First-principles data

tetragonal MnPdNiAl(110) surface in P4mm, 6.3 Å thick by PBE -> surface energy γ 1.40 J m⁻²
cubic palladium diselenide by r2SCAN+rVV10 -> electronic DOS in a window of about ±0.4 eV centered on the Fermi energy 0.555 states/eV per atom